HSE06 predicts that Ag3LaGa2O6 [C2/m, No. 12] (-1% uniaxial strain along [100]) has a V/N of 14 Å³/atom.
r2SCAN predicts that YSiO [R-3m, No. 166] has a formation enthalpy of -2.4 eV atom⁻¹.